Computed values

Formula, Space group, System, Theory, Remark, Result
a-HfO₂ slab with 6.7 surface OH per nm², -, "reaction O-H* + MoO2Cl2 → O-MoO2Cl* + HCl at a full inhibitor layer of acetylacetone (enol) (bound by Hacac + OH* → C5H7O2* + H2O; 3.3 per nm²), in-plane cell area 1.19 nm²", r²SCAN+rVV10, not checked against measurements; one patch of a glass that a learned potential made, ΔEr for forming the adsorbed products from the non-interacting reactants -0.27 eV; overall energy change of reaction from isolated reactants to isolated products 0.10 eV
a-InGaZnO₄ (cooling rate 3 K/ps), -, "16 O atoms (those within 4 Å of the defect) at an O vacancy holding one H (charge -1; as H on metal; the missing O was bonded to 1 In, 1 Ga and 1 Zn; nearest metals In at 1.7 Å, Ga at 1.8 Å, Zn at 2.1 Å, Zn at 2.8 Å and Ga at 3.1 Å)", r2SCAN, "not checked against measurements; a learned potential made the glass; metals trap two of the electrons, and in HSE06 such forms are almost never as stable as charge +1; without the cell's charged background, about 0.2 eV higher per unit of positive charge", average defect-induced change in the initial-state O 1s binding energy of the same atoms -0.14 eV
TiN(111) with a complete O monolayer at the would-be N positions and 1/3 ML of H bound to O, -, "C atom (in C6H16N, which has no bond to the surface; bonded to 3 H and C; one of 3 alike) of reacted NEt3 (turned into C6H16N (with H from the slab, with no bond to the surface)), adsorbed at an areal density of 1.08/nm²", r²SCAN ΔSCF on r²SCAN+rVV10 geometries, not checked against measurements; an idealized termination; other products may be lower, "initial-state part of the C 1s shift (relative to C bonded to 3 H and C in gaseous NEt3, after adding the adsorbate-free surface's work function) 1.18 eV"
Me-amd* + BH* formation from BHN(C(CH₃)(NCH₃))(CH₃)* on a (101̄5)-oriented Ru surface, -, "Me-amd: N,N'-dimethylacetamidinate", harmonic transition-state theory on optB88-vdW//rev-vdW-DF2, "the same calculation in rev-vdW-DF2 missed its lab check on barriers; the barrier may be far too high, as the path may not begin at the reactant's lowest pose", "log10 of the reverse rate constant in s⁻¹ at 300 °C, per site at unit coverages 5.2"
SiC, P6₃mc, "Ti_Si at the (4,1) SF on (0001), 4H polytype, Zhdanov notation read towards the Si face, charge state 0", PBEsol on rescaled r²SCAN geometries (VASP), not checked against measurements, "stacking-fault segregation energy (site closest to the fault plane, bulk k-site reference, negative if favorable) 0.064 eV; minimum segregation energy over sites near the fault (with respect to the cubic site in the bulk, negative for attraction) 0.005 eV"
gas-phase reaction Si(CH3)3(OC(CH3)(CHC(CH3)(O))) → Si(CH2)(CH3)(OC(CH3)(CHC(CH3)(O))) + CH4, -, -, rev-vdW-DF2//PBE0-D3(BJ), not checked against measurements, reaction enthalpy ΔrH at T = 298 K 101.0 kJ mol⁻¹
gaseous PdOBr⁺, -, "triplet, cation of: bromooxopalladium", ωB97X-D3(BJ), a ground state's spin is unsure, Pd–O separation 1.775 Å; Pd–Br separation 2.487 Å; angle Br-Pd-O 180 deg
the reaction Ta(CH3O)5(g) + 2 SiH3N(CH3)2(g) → TaSi2(s) + 2 CH3NCH2(g) + 5 CO(g) + 23/2 H2(g), -, -, optB88-vdW//rev-vdW-DF2, "this method missed its lab check, putting depositions too far uphill", "ΔE_rxn (electronic) 13.24 eV; Gibbs reaction energy at 200 °C, all gases at 1 bar each 1.50 eV; Gibbs reaction energy at 300 °C, all gases at 1 bar each -0.46 eV; Gibbs reaction energy at 400 °C, all gases at 1 bar each -2.44 eV"